Computed values

We ran HSE06 on ordered Cd0.5Zn0.5GeP2 in No. 82 and found that its calculated VBM–CBM gap is 1.85 eV.

When Sr3Hf2O7 in No. 68 is calculated with PBE0, the high-frequency dielectric constant is 3.69, the wavenumber of the lowest optical phonon at the Γ point is -85 cm⁻¹ and the highest zone-centre vibrational frequency including the LO shift is 826 cm⁻¹.

We ran r2SCAN on alpha-Sr2V2O7 in P-1 (remark: without LO-TO splitting) and found that its highest optical phonon frequency at Γ is 948 cm⁻¹.

We ran r2SCAN on Na2CdTeS in No. 156 and found that its incompressibility is 28 GPa.

We ran r2SCAN on Zr3Ag4Zn2 in I4/mmm and found that its calculated VBM–CBM gap is 0.00 eV.

In the lab, AuSe (C2/m) shows a band gap of 0.7 eV (β, bulk). When β-AuSe in C2/m is calculated with HSE06, the calculated VBM–CBM gap is 0.00 eV.

We ran HSE06 on BaBi2Nb2O9 in No. 36 (remark: with a line 98% as strong at 231 cm⁻¹) and found that its wavenumber of the most intense infrared band (HSE06) is 278 cm⁻¹.

We ran QSGW with the vertex on TlLaS2 in No. 166 and found that its quasiparticle band gap from QSGW including vertex corrections is 2.92 eV and its Eg^dir (QSGW + vertex) is 3.53 eV.

When CrMnB2 in No. 38 is calculated with PBEsol, the calculated density is 6.58 g cm⁻³, the decomposition energy (negative if stable) is 21 meV per atom and the total DOS at the Fermi energy is 0.52 per eV per atom.

When Sr2La2O5 in No. 64 is calculated with r2SCAN, the aa component of the lattice thermal conductivity tensor at 300 K (BTE with r2SCAN force constants) is 2.28 W/(m K), the b-axis lattice thermal conductivity at 300 K from the Boltzmann transport equation with r2SCAN is 1.88 W/(m K), the phonon thermal conductivity along the c axis at 300 K from r2SCAN Boltzmann transport calculations is 2.30 W/(m K), the phonon mean free path at 50% cumulative lattice thermal conductivity at 300 K (BTE, r2SCAN) is 10.3 nm, the average lattice thermal conductivity κL at 300 K without isotope scattering (Boltzmann transport equation, r2SCAN) is 2.15 W/(m K) and the four-phonon scattering rate of heat-carrying phonons normalized to their total rate at 300 K (Boltzmann equation, r2SCAN functional) is 10.7 %.

We ran HSE06 on Sm2(CN2)3 in No. 12 (remark: 4f levels left out) and found that its calculated VBM–CBM gap is 3.54 eV.

We ran r2SCAN on ordered Hf0.5Zr0.5Ru in No. 225 and found that its elastic shear modulus is 99 GPa and its elastic modulus (E) is 256 GPa.